Computed values

When the SrTiO₃ (121) surface (Imma, orthorhombic) (O termination above SrTiO) is calculated with r²SCAN, the mean in-plane tensile surface stress is -0.1 N/m.

We ran r2SCAN+rVV10 with HSE06 band edges on Cl on S's site in anorpiment (As2S3) (P-1) (site 2i at 0.31 0.78 0.62, in the growth that favours it most) and found that its formation energy at the VBM for charge state +1 is 0.03 eV, its formation energy at the VBM for charge state 0 is 1.14 eV and its formation energy at the VBM for charge state -1 is 2.57 eV.

When the K₂IrF₆ (10-10) surface (P-3m1, trigonal) (KF termination above 2 F) is calculated with r²SCAN, the mean in-plane tensile surface stress is 0.0 N/m.

We ran r²SCAN on Ag₂Al₂Se₃S (C2, monoclinic) and found that its shortest Al–S distance is 2.27 Å, its shortest Al–Se distance is 2.39 Å and its shortest Ag–S distance is 2.55 Å.

When the PrNi₂Ge₂ (101) surface (I4/mmm, tetragonal) (Ni termination above Ge) is calculated with r²SCAN, the E_vac − EF is 4.82 eV.

We ran HSE on a random mixed crystal of Ge(Se₀.₃₇₅S₀.₆₂₅)₂ (I-42d, tetragonal) and found that its calculated band gap in the presence of spin-orbit coupling is 2.81 eV.

We ran r2SCAN with HSE06 band edges on Sb_{Al} in wurtzite AlN and found that its number of unpaired electrons in the +2 charge state is 0.00, its number of unpaired electrons in the +1 charge state is 1, its number of unpaired electrons in the 0 charge state is 0.00, its number of unpaired electrons in the -1 charge state is 1 and its number of unpaired electrons in the -2 charge state is 0.00.

When Er on Ca's site in CaB4S7 (Pmn21) is calculated with r2SCAN with HSE06 band edges (remark: 4f levels left out), the ε(+/-) − Ev is 2.66 eV, the Ec − ε(+/-) is 1.11 eV, the ε(-/2-) − Ev is 3.62 eV and the Ec − ε(-/2-) is 0.15 eV.

When interstitial H in LuBi3O6 (R-3) (in the growth that favours it most) is calculated with r2SCAN with HSE06 band edges, the formation energy at the VBM for charge state +1 is -1.50 eV and the formation energy at the VBM for charge state -1 is 3.51 eV.

When the (0001) surface of Mg2Rh3Te (P-3m1) (ending in half a plane of Te over Rh) is calculated with r²SCAN, the γ_surf is 1.12 J/m2.

When the (C_{O}–Liᵢ) defect complex in monoclinic HfO₂ is calculated with PBE0 (remark: C_O–Li_i(+5) may not be converged), the E_bind (C_{O}⁴⁺ + Liᵢ⁺ ⇌ (C_{O}-Liᵢ)⁵⁺, positive = bound) is -0.46 eV.

When vanadium replacing W in WOF₄ (I4, tetragonal) is calculated with r2SCAN+rVV10 with HSE06 band edges, the ZPL energy for electron capture by the 0 charge state is 3.80 eV, the Franck–Condon shift for electron capture at charge 0 is 1.93 eV, the average phonon energy ⟨ħω⟩ for electron trapping at a defect of charge 0 is 52 meV, the HR factor S, lower limit (e⁻ capture, charge state 0) is 36.9, the classical barrier height Eb for radiationless electron capture at defect charge 0 is 0.45 eV and the PL peak position for radiative electron capture by the 0 charge state is 1.87 eV.

When the double perovskite Cs₂NaYCl₆ (110) surface (half a layer of Cl termination above Cs₂NaYCl₂, from the bulk band edges) is calculated with HSE, the VBM depth below vacuum is 8.31 eV.

We ran r2SCAN+rVV10 with HSE06 band edges on Cl_{S} in InSiS₃ (C2/m, monoclinic) (4i position, fractional coordinates 0.31, 0, 0.11) (remark: further charges may be stable) and found that its ε(+/-) − Ev is 1.62 eV and its Ec − ε(+/-) is 0.66 eV.

When Al_{Mg} in rock-salt MgSe (Δμ at the growth limit of lowest defect ΔHf) is calculated with r2SCAN with HSE06 band edges, the formation energy (EF = Eg/2) is 0.19 eV.

When Liᵢ in CsMgH₃ (R-3m, rhombohedral) is calculated with r2SCAN with HSE06 band edges (remark: further charges may be stable), the number of unpaired electrons in the +1 charge state is 0.00 and the number of unpaired electrons in the 0 charge state is 1.

We ran r2SCAN+U on the (10-10) surface of SrZnNiF6 (P-31c) (ending in Zn (out of ZnNi) over half a plane of F, half a plane of F, Ni (out of ZnNi) and Sr2F4, from the bulk band edges) and found that its electron affinity χ is 2.10 eV.

We ran r2SCAN with HSE06 band edges on K_{Ba} in Ba₂CaUO₆ (C2/m, monoclinic) (Δμ at the growth limit of lowest defect ΔHf) (remark: further charges may be stable) and found that its formation energy (EF = Eg/2) is 0.02 eV.

We ran HSE on v_{N} in beta-NbON and found that its ε(3+/+) − Ev is 1.49 eV and its Ec − ε(3+/+) is 1.28 eV.

When the (Sc_{Zr}–Si_{Zr}) defect complex in m-ZrO₂ is calculated with r²SCAN, the ε(0/-) − Ev is 0.38 eV.

When the (Al_{Zn}–v_{Ga}) defect complex in InGaZnO₄ (P2/m, monoclinic) (alloy with ordered site occupancy) is calculated with PBE0 (remark: the host may rearrange around Al_Zn–v_Ga(+1); Al_Zn–v_Ga can rearrange into a lower defect; the host may rearrange around v_Ga(0); v_Ga can rearrange into a lower defect), the E_bind (Al_{Zn}⁺ + v_{Ga}⁰ ⇌ (Al_{Zn}-v_{Ga})⁺, positive = bound) is 0.73 eV.

We ran HSE on the Ba₃Sc₂WO₉ (01-11) surface (P-3m1, trigonal) (O termination above Ba₃O, from the bulk band edges) and found that its electron affinity χ is 0.61 eV.

When the (F_{S}–W_{Mo}) defect complex in 2H-MoS₂ is calculated with HSE, the total magnetization for charge state q = +1 is 0 μB, the total magnetization for charge state q = 0 is 1 μB and the total magnetization for charge state q = -1 is 0 μB.

When CoO₂ (C2/m, monoclinic) is calculated with r2SCAN+U+rVV10, the calculated bandgap in the monolayer limit is 1.55 eV and the calculated minimum vertical band gap of the free-standing layer is 1.85 eV.